{"compound": "Zn4S2SeTe", "space_group": "#25", "method": "PBEsol", "VRH shear modulus G [GPa]": 29.40, "VRH Young's modulus [GPa]": 76.89, "Voigt-Reuss-Hill Poisson ratio ν_VRH": 0.308, "vL (polycrystal) [km s⁻¹]": 4.595, "shear sound speed (polycrystalline) [km s⁻¹]": 2.422}
{"compound": "wurtzite SiGe", "space_group": "#186", "method": "PET-OMat-S (machine-learned potential)", "atomic volume [A^3/atom]": 21.9}
{"compound": "SrCaO2", "space_group": "#166", "method": "MACE-MPA-0 (machine-learned potential)", "atomic volume [A^3/atom]": 15.8}
{"compound": "AlGaBi2", "space_group": "#123", "method": "PBEsol", "remark": "without LO-TO splitting", "highest optical phonon frequency at Γ [cm-1]": 145}
{"compound": "NbW2CN2", "space_group": "P-6m2", "method": "PBEsol", "minimum optical phonon frequency ω_min at the Γ point (imaginary modes negative) [cm-1]": 142.3}
{"compound": "PtCo2GaAl2", "space_group": "#65", "method": "PBE", "E_form [eV atom⁻¹]": -0.55}
{"compound": "HfW", "space_group": "#65", "method": "r2SCAN", "electronic density of states near the Fermi level (within about 0.2 eV) [states/eV per atom]": 1.124, "mean magnitude of the group velocity on the Fermi surface [10⁵ m/s]": 5.154}
{"compound": "Pb2CaI6", "space_group": "#156", "system": "(0001) biaxial strain, ε = +0.75%", "method": "HSE06@PBE", "theoretical smallest valence-to-conduction band gap at the same k-point [eV]": 2.957}